Computed values

Formula & Space group & Case & Theory & Remark & Energy of formation [eV] \\
\hline
Ti2AlN & R3m & neutral Ti vacancy (site 2 of 2), 28-atom cell, from the pure elements & optB88-vdW & doubtful: it includes the strain energy of another functional's geometry & 3.33 \\